Computed values

When a nitrogen atom occupying an oxygen lattice site in alpha-alumina (charge 0, spin 1/2, about C2 symmetry, nucleus: Al with 5 O at 1.84 to 2.02 Å and 1 N at 2.02 Å, 2.02 Å from the atom with the most spin, mean of 2 alike) is calculated with DFT-HSE06 (remark: the isotropic part lacks core polarization), the isotropic ²⁷Al hyperfine coupling a is 5.43 MHz and the axial ²⁷Al hyperfine coupling b (A∥ = a + 2b) is 3.76 MHz.
We ran PBEsol on HSE06 geometries on a pair made of a boron atom occupying an aluminum lattice site and an aluminum vacancy in 2H-aluminum nitride (charge 0, spin 3/2, about C1 symmetry, nucleus: Al with 4 N at 1.86 to 1.91 Å, 5.28 Å from the atom with the most spin) (remark: the isotropic part lacks core polarization) and found that its isotropic ²⁷Al hyperfine coupling a is -7.26 MHz and its axial ²⁷Al hyperfine coupling b (A∥ = a + 2b) is 0.30 MHz.